First-principles data

According to DFT-PBEsol, La₆C₂BiSb (Fm3̄m) has a density of states within about 0.4 eV of the Fermi level of 0.736 states/eV per atom, a shear modulus (Hill average) of 40.38 GPa, a Young's modulus (Hill average) of 101.0 GPa, a highest zone-centre vibration of the computed cell of 343.6 cm⁻¹, an energy of mixing from La3CSb and La3CBi in the Pm-3m structure of 0.817 meV/atom and a Poisson's ratio (Hill average) of 0.251.
At the AM05 level, GaAl₃N₂SbAs (Cm) (remark: doubtful: it includes the strain energy of another functional's geometry) shows an energy of mixing from GaAl3N2Sb2 and GaAl3N2As2 in the Cmm2 structure of 21.84 meV/atom.
According to HISS, CsCdTlCl₆ (P312) has a calculated smallest direct gap of 4.331 eV.
According to DFT-r2SCAN, Nᵢ[0] in Ga₃AlN₃P (Pm) (32 atoms per supercell) has a largest shift of a host atom of 0.422 Å.
At the DFT-PBEsol level, a (111) slab of vacancy-ordered double perovskite Cs₂SnBr₆ (t_film = 12.5 Å) shows an ionization energy of 6.26 eV.
At the DFT-r2SCAN level, V_Al[0] (9-fold site) in Sc₃NiAl₅ (P31m) (27-atom supercell, referenced to the pure elements) shows a formation energy of 1.73 eV.
At the DFT-r2SCAN level, the (110) surface of Ba2Sr6Ca (C2/m) (10.8 Å film) shows a work function of 2.35 eV.
According to TM, Ru_Pt (next to 6 Te) in mitrofanovite Pt₃Te₄ (site fraction 1/12) (remark: doubtful: it includes the strain energy of another functional's geometry) has a substitution energy of 0.79 eV.
According to r²SCAN+SOC, Hf2Ag5Au3 (Amm2) (remark: doubtful: it includes the strain energy of another functional's geometry) has an energy of mixing from HfAu4 and HfAg4 in the I4/mmm structure of -4.705 meV/atom.
At the OFR2 level, a neutral Pt vacancy in LaPtCu4 (F-43m) (24-atom cell, from the pure elements) (remark: doubtful: it includes the strain energy of another functional's geometry) shows a formation energy of 1.96 eV.
According to PBEsol0, S_O (site 3 of 3) in Hf₃VO₈ (C2/m) (site fraction 1/32) has a calculated widest gap near the Fermi level of 3.436 eV, a calculated gap between filled and empty levels of 3.436 eV, a net spin moment of the cell of 4 μB and a largest spin moment on one atom of 1.005 μB.
According to HSE06+BSE, a (110) slab of half-Heusler TiRhSb (F4̄3m) (t_film = 4.3 Å) has a binding energy of the lowest direct exciton of 0.408 eV and an energy of the lowest bright exciton of 0.859 eV.
At the r²SCAN+D3(BJ) level, Zr₃Se (I4̄) shows a formation energy of -0.83 eV per atom.
At the DFT-PBEsol level, VNiGa (I4mm) shows a volume of 12.3 Å³ per atom.
According to DFT-r2SCAN, RaBr4 (P-1) has an electron effective mass of 0.85 electron masses.
At the DFT-r2SCAN level, BaCaGa (P4/nmm) shows a lattice constant a of 5.200 Å and a lattice constant c of 8.100 Å.